Crystal & Case & Method & Remark & Result \\
\hline
amorphous WO3 with 4.1 OH per nm² (a model of tungsten's native oxide) & MoCl5 adsorbed on a full inhibitor layer of butylphosphonic acid (bound by BuPO3H2 + OH* → PC4H10O3* + H2O; 1.4 per nm²), less one molecule per cell,, 1.46 nm² cell, gas at 10 Pa & transition-state theory on rev-vdW-DF2//r2SCAN+rVV10 & not checked against measurements; one patch of a glass that a learned potential made; with estimated vibrations & log10 θ$_{mol}$,eq (fractional, non-reactive) at 400 °C -7.9 \\
a-Al$_{2}$O$_{3}$ (7.2 OH/nm²) & dicarbonyl(methylcyclopentadienyl)(nitrosyl)molybdenum adsorbed on a full inhibitor layer of acetic acid (bound by AcOH + OH* → C2H3O2* + H2O; 5.4 per nm²), less one molecule per cell,, 10 Pa gas pressure, 1.11 nm² cell & transition-state theory on optB88-vdW//r2SCAN+rVV10 & not checked against measurements; one patch of a glass that a learned potential made; the reference layer relaxed to a lower form; the slab has a lower form; with estimated vibrations & log10 θ$_{mol}$,eq (fractional, non-reactive) at 250 °C -3.8 \\